Sb2Te3 (P21/m) by r2SCANh → median optical transition energy 2.010 eV
Sr2Ca2AsBiO (I4mm), (110) plane strained biaxially by -1.5% by PBEsol → median optical transition energy 3.474 eV, strain-induced change in total energy 4.586 meV/atom, half-trace of the in-plane stress tensor (compression negative) -1.837 GPa
SnAlF5 (Immm) by r2SCAN → median optical transition energy 8.505 eV
LaLuTa2N4O2 (Fmm2) by r2SCAN → median optical transition energy 5.120 eV
BeZrIrAl (F-43m) by r2SCAN → median optical transition energy 2.928 eV
KBiTi2O6 (R3) by r2SCAN → median optical transition energy 6.025 eV
MgAl2O4 spinel (Fd-3m) by r2SCAN+D3(BJ) → median optical transition energy 14.00 eV
Ga4P3Sb (I-42m) by r2SCAN → median optical transition energy 4.338 eV
Li9NS3 (Pm-3m) by PBEsol → median optical transition energy 6.453 eV
AgBGeSe4 (I-4) by HSE06+BSE → median optical transition energy 4.788 eV
alpha-Ga2O3 by PBEsol → median optical transition energy 9.382 eV
Mg3BN3 (P4/mmm), (001) plane strained biaxially by -2% by r2SCAN → median optical transition energy 7.992 eV, strain-induced change in total energy 8.731 meV/atom, half-trace of the in-plane stress tensor (compression negative) -6.635 GPa
Cd3SnSi2O8 (C2/m) by PBEsol → median optical transition energy 6.420 eV, orientationally averaged effective hole mass (harmonic average) 4.328 m_e
ScBiSb2S3Te3 (Pm) by r2SCAN → median optical transition energy 2.746 eV
Ta2O5 (C2/m), at 3 GPa by r2SCAN → median optical transition energy 7.361 eV
InGa4AlSb6 (Pmm2) by MS0 → median optical transition energy 3.235 eV
CaHfPb2O6 (F-43m) by r2SCAN → median optical transition energy 6.796 eV
rock-salt SnTe (Fm-3m), +1% uniaxial strain along [111] by mBJ → median optical transition energy 1.576 eV
SiSe2 (Ibam) by TASK → median optical transition energy 8.032 eV
Na2CdBr4 (Cmmm), uniaxial [001] strain of -2.25%, laterally clamped by HSE06+BSE → median optical transition energy 7.365 eV
Ta3SBr7 (Cm) by rev-vdW-DF2 → median optical transition energy 4.370 eV
Sr3PSb (Pmmn) by PBEsol+D3(BJ) → median optical transition energy 2.933 eV
Ba2BiTaO6 (R-3) by v2-sregTM → median optical transition energy 6.566 eV
Na2CdGeS4 (Pmn21) by r2SCAN → median optical transition energy 6.747 eV
KSrP (P4/nmm) by HSE06+BSE → median optical transition energy 3.264 eV
Xe (Im-3m), pressurized to 1.5 GPa by rVV10 → median optical transition energy 9.396 eV
Ga2SiSe (I-42d), under +4.5% shear between [100] and [001] by r2SCAN → median optical transition energy 3.928 eV, strain-induced change in total energy 6.939 meV/atom, τ 2.143 GPa
Pb2SnZnSe4 (Pm), on the lattice of Pb2SnZnS4 by r2SCAN → median optical transition energy 3.957 eV
thortveitite-type Sc2Ge2O7, pressurized to 6 GPa by HSE06+BSE → median optical transition energy 8.486 eV
Pb4MgSeTe4 (I4/mmm), on the lattice of Pb4CdSeTe4 by r2SCAN → median optical transition energy 2.551 eV
SrSbAsO6 (P312) by TASK → median optical transition energy 12.00 eV
CdSe (I-43m), constrained to the HgSe lattice by PBEsol → median optical transition energy 4.084 eV